First-principles data

BaGe7As12 (R-3) by GGA-PBEsol => mean electron effective mass 0.44 electron masses
K2CdGeSeS3 (No. 8) by DFT-LDA (remark: doubtful: the result may owe much to the strain of another method's geometry) => mean electron effective mass 0.26 electron masses